{"formula": "post-reaction complex of the ligand exchange TiF₄ + AlH₃ → TiHF₃ + AlH₂F in the gas phase", "case": "singlet", "xc": "PBE0-D3(BJ)//ωB97X-D3(BJ)", "remark": "not checked against measurements", "ΔH_298 with respect to the isolated reactants [kJ/mol]": -95.9}
{"formula": "the gas-phase reaction AlF3(NHMe2) → AlF3 + HNMe2", "xc": "PBE0-D3(BJ)", "Al-N internuclear distance to the outgoing ligand in the undissociated reactant [Å]": 1.980, "total Wiberg-Mayer bond index to the leaving ligand": 0.40, "relaxed force constant of the bond that breaks [N/m]": 161, "total Bader charge of the departing ligand in the reactant complex [e]": 0.06, "unrelaxed electronic dissociation energy [kJ/mol]": 234}
{"formula": "MoSi₂(110) slab", "sg": "I4/mmm", "case": "axes: 3.2 × 3.2 × 7.9 Å", "xc": "rev-vdW-DF2", "remark": "not checked against measurements", "work function [eV]": 4.43, "observed": "MoSi2 (I4/mmm): work function 4.5 eV (approximate mid-value of reported values)"}
{"formula": "unmodified HfO₂(1̄11) in the monoclinic phase", "case": "ordered monolayer of the amine C8H19N (R-NH2 → RNH2*, R = octyl), 4.58 molecules per nm², 2 per cell", "xc": "rev-vdW-DF2", "remark": "this kind of calculation missed its lab check; such changes were mostly too negative", "work function shift ΔΦ on coating (vacuum-level step, excluding band bending) [eV]": -2.72}